Calculated properties

- Ta$_6$Mo$_2$Rh (#12): DFT (r2SCAN) elastic stiffness constant C$_{11}$ 371 GPa, elastic stiffness constant C$_{12}$ 170 GPa, elastic stiffness constant C$_{13}$ 157 GPa, elastic stiffness constant C$_{22}$ 376 GPa, elastic stiffness constant C$_{23}$ 171 GPa, elastic stiffness constant C$_{33}$ 372 GPa
- Rb$_9$Au$_3$O$_2$ (#164): DFT (r2SCAN) unscreened Drude plasma energy 1.85 eV, lowest of the three principal unscreened plasma energies 1.62 eV, lowest plasmon excitation energy 1.38 eV, width Δ(ħω) of the transparency band above the plasmon 0.00 eV, solar absorptance of an opaque sample 77 %, daylight transmittance of a 10 nm film 89 %